First-principles data

Compound	Symmetry	System	Functional	E_vac − E_F [eV]
MoNi4As2(101) surface	#136	treated as non-magnetic	DFT-r2SCAN	4.7